First-principles data

formula & space group & case & functional & remark & equilibrium activation energy for diffusion by the vacancy mechanism, relative to its most stable site [eV] \\
\hline
zirconium (Zr) & P6₃/mmc, No. 194 & Ca dissolved & RPBE on r2SCAN geometries & the same calculation in r2SCAN missed its lab check on differences between solutes & 2.57 \\
tungsten (W) & Im3̄m, No. 229 & Y dissolved & RPBE on r2SCAN geometries & the same calculation in r2SCAN missed its lab check on differences between solutes & 4.55 \\